Calculated properties

Within a mean-field microkinetic model on optB88-vdW//rev-vdW-DF2 (worse than guessing on published processes), the thermal (non-plasma) ALD of Ni on Ni(111), a NiCp2 half-cycle followed by a N<sub>2</sub>H<sub>4</sub> half-cycle (doses: 10 Pa for 2 s then 100 Pa for 10 s, with 5 s purges) (remark: this model missed its lab check; the model has no sink for the precursor's carbon, so any that stays limits growth; saturation is unsure, as dense layers rebuild the surface) is found to have a lowest temperature of the ALD window (scanned from 50 to 400 °C) of 325 °C.